crystal, symmetry, system, method, remark, result
bare Mo(110) surface, -, "reaction Mo(CO)6 → Mo(CO)5* + CO* at a full inhibitor layer of trimethoxy(propyl)silane (bound by Si(nPr)(OMe)3 → SiC5H13O2* + CH2O* + ½ H2; 2.0 per nm²), less one molecule per cell,, in-plane cell area 1.54 nm², pressure of the gas 10 Pa", transition-state theory on optB88-vdW//r2SCAN+rVV10, "not checked against measurements; from a constrained structure, not a true saddle; the inhibitors move aside, over an unknown barrier; with estimated vibrations", "log10(k/s⁻¹) from the adsorbed state at 250 °C 12.7; log10(k_rev/s⁻¹) at 250 °C 8.7; base-10 logarithm of the reactive sticking coefficient, 250 °C 0.0"
cubic nickel monoaluminide (NiAl), "Pm3̄m, no. 221", (111) equi-biaxial tensile straining with free Poisson relaxation perpendicular to the plane, GGA-PBEsol, past the first instability in r2SCAN, average in-plane true stress at 22% biaxial strain 29.2 GPa; average in-plane true stress at 24% biaxial strain 28.5 GPa
gas-phase reaction AlMeCl2 + HF → AlMeFCl + HCl, -, -, transition-state theory on ωB97M-V//PBE0-D3(BJ), not checked against measurements; the saddle lies below the separated products; the reactants first form a complex; the barrier from the reactants' complex may be much higher; at the collision or kT/h limit, base-10 logarithm of the per-molecule reaction rate in s⁻¹ at 200 °C and p(co-reactant) = 100 Pa 7.0
the third transition state in the aqueous cleavage of the Ge-Ge bond of Ge(SiH3)2(OH)-GeH3 (a cluster model of SiGe) by OH⁻, -, "3 further explicit waters, etchant at 1 mol/L, associative path; at this point: H transfer", ωB97M-V/SMD//B3LYP-D4, -, charge of the central Ge in Knizia's intrinsic atomic orbital scheme 0.83 e; IAO-derived partial atomic charge on the Ge being displaced -0.05 e
a-Si₃N₄ with an areal density of 4.3 per nm² for NH₂ and 4.3 per nm² for NH, -, "reaction N-H* + Ru(tmm)(CO)3 → N-Ru(CO)3(tmm·H)* (Ru(tmm)(CO)3 = tricarbonyl(trimethylenemethane)ruthenium) at a full inhibitor layer of butylamine (bound by BuNH2 → C4H11N*; 1.7 per nm²), less one molecule per cell,, 1.16 nm² supercell", ωB97M-V//r2SCAN+rVV10, "not checked against measurements; a lower path may exist; from a constrained structure, not a true saddle; its edge-sharing tetrahedra may be unusually reactive; one patch of a glass that a learned potential made; the slab has a lower form; the true top may be higher", "ETS relative to the separated reactants 0.42 eV; transition-state energy relative to the adsorbed state 1.23 eV; shift of the transition-state energy by the inhibitor, inhibited less uninhibited surface, each at its best site -0.13 eV"
amorphous sp²-bonded BN, -, "reaction B-N + HF → B-F + H-N of one molecule with one B-N bond, at one 1.44 Å bond picked as typical, with the attacked B bonded to 3 N, and the leaving N to 3 B at angles of 104° and 120° to the bond, before the molecule comes", r2SCAN+rVV10, the glass is a bond-switching model, attacked-B Bader charge 2.25 e; net Bader charge on the departing N -2.25 e
a free-standing (111) film of 5 cation layers cut from monoclinic (P21/c) HfO2, -, with 3 HCl taken up on each face per 49 Å² cell, r2SCAN+rVV10, the same calculation in HSE06 missed its lab check; sensitive to the arrangement of H; the k-mesh can miss a band edge, ionization energy from the bulk VBM at the surface with the higher vacuum level 8.28 eV; bulk-referenced IP of the surface with the lower vacuum energy 8.23 eV
Ta at the coincidence boundary between Mo (110) and 3C-SiC (111) terminated by Si, -, "interfacial solute density of one atom per 0.84 nm², 6:5 surface cells in coincidence at 19.5°, SiC side strained by 2.3% and 0.2%", GGA-PBEsol, "the same calculation in r2SCAN missed its lab check; an idealized interface, with no sites tried inside the SiC; includes a transfer of charge that parted faces wouldn't have", "Rice-Wang change in work of separation per solute atom, solute on the SiC fracture surface (negative if embrittling) 2.76 eV"